Simulation summary

crystal & symmetry & system & method & remark & result \\
\hline
monoclinic Bi$_{2}$SSe$_{2}$ & No. 12 & at 0.5 GPa & r2SCAN+D3(BJ) & - & mean electron effective mass 0.22 electron masses \\
hexagonal CrS & No. 194 & +1.2% biaxial strain in the (0001) plane & PBEsol+DMFT & - & largest lasting moment of a d shell in the paramagnet 2.947 μB; largest instantaneous moment of a d shell 3.289 μB \\
Sr4MgZn3 & P4/mmm & - & HSE06 & - & density of states within about 0.4 eV of the Fermi level 0.619 states/eV per atom \\
ZrSiC2 & P63mc & - & PET-OMAD-S (machine-learned potential) & - & volume 13.2 Å³ per atom \\
triclinic SrMoW$_{5}$S$_{8}$ & No. 1 & at 5 GPa & r2SCAN & - & density of states within about 0.4 eV of the Fermi level 0.439 states/eV per atom \\
tetragonal La$_{2}$Rh$_{4}$PtBi$_{3}$ & No. 115 & - & PBEsol & - & bulk modulus 116 GPa \\
monoclinic K$_{4}$ThS$_{4}$ & No. 12 & - & LDA & - & mean electron effective mass 0.53 electron masses \\
Cd4S3Te & C2/c & - & vdW-DF-cx & doubtful: it includes the strain energy of another functional's geometry & formation energy -0.57 eV per atom \\
BaSrHg2P2 & P-3m1 & - & LDA & - & formation energy -0.65 eV per atom \\
trigonal NbTaInC & No. 164 & - & HSE06 & - & density of states within about 0.2 eV of the Fermi level 0.331 states/eV per atom; shear modulus (Hill average) 115.8 GPa; Young's modulus (Hill average) 286.8 GPa; elastic constant C11 332.0 GPa; elastic constant C12 87.25 GPa; elastic constant C13 124.6 GPa \\
tetragonal ordered MnIn$_{0.2}$Al$_{0.8}$ & No. 123 & - & BLYP & doubtful: it includes the strain energy of another functional's geometry & formation energy -0.13 eV per atom \\
tetragonal Ti$_{8}$Ir$_{3}$Ag & No. 123 & - & r2SCAN & - & theoretical band gap 0.00 eV \\
monoclinic BaAl$_{2}$ZrO$_{6}$ & No. 14 & -2.4% biaxial strain in the (001) plane & MACE-MPA-0 (machine-learned potential) & - & volume 13.9 Å³ per atom \\
tetragonal YNbGe & No. 139 & - & LDA & - & density of states within about 0.2 eV of the Fermi level 1.135 states/eV per atom \\
monoclinic KCuGaF$_{6}$ & No. 5 & - & SCAN0 & - & theoretical band gap 6.58 eV \\
Li2AgF3 & P-3m1 & at 3 GPa & r2SCAN & - & onset of strong absorption (10 per μm) 4.356 eV; reflectance at 589 nm 7.316 %; refractive index at 589 nm 1.742; extinction coefficient at 589 nm 0.000; refractive index at 193 nm 1.629; extinction coefficient at 193 nm 0.689 \\
monoclinic Mg$_{2}$CoCu$_{3}$O$_{6}$ & No. 6 & spins up-up-down & PBEsol & - & mean distance to the nearest neighbour 1.938 Å \\
monoclinic Ir$_{2}$As$_{5}$O$_{12}$ & No. 12 & - & PBEsol & - & mean distance from the As site to its first shell of neighbours 2.345 Å \\
cubic CsKNaYCl$_{6}$ & No. 216 & - & r2SCAN & - & mean electron effective mass 1.50 electron masses \\
tetragonal K$_{2}$MnCl$_{4}$Br$_{2}$ & No. 139 & +2.4% uniaxial strain along [001], other dimensions held & WC & - & net magnetic moment 0.33 μB per atom \\
trigonal Ca$_{2}$PdAu$_{3}$In$_{2}$ & No. 156 & - & HSE06 & - & volume 22.1 Å³ per atom \\
tetragonal LuYTl$_{6}$ & No. 123 & +4.5% shear strain between [100] and [001] & r2SCAN & - & theoretical band gap 0.00 eV \\
rhombohedral Fe$_{2}$RhMn$_{3}$Ni$_{2}$ & No. 160 & - & PBEsol & doubtful & net magnetic moment 0.36 μB per atom \\
trigonal LaIrSbO$_{6}$ & No. 163 & - & BLYP & - & density of states within about 0.4 eV of the Fermi level 0.495 states/eV per atom; spin polarisation near the Fermi level -41.71 %; largest spin moment on one atom 0.596 μB \\